Q: What does DFT-HSE06 give for migration of the Si(Hf)–V(Hf) pair in polar orthorhombic hafnium oxide (-4 charge state)?
A: The migration energy (Em) parallel to [1 0 0] is 3.55 eV and the highest solute-jump saddle-point energy Esp is 2.71 eV.